Computed values

r²SCAN gives an As vacancy with added 2 F near the interface of Al2O3 on As-terminated GaAs(001) (0.7 Å into the GaAs from interface 1, the upper As-terminated (001) face of GaAs against Al2O3) (remark: one site in one model; the defect moves or rebonds away from this site; includes a wider rearrangement of the stack; not checked against measurements) a binding energy (positive if bound) relative to 2 separate atoms of interstitial F 8.9 Å into the GaAs (Fermi level at the VBM of GaAs) of 7.61 eV.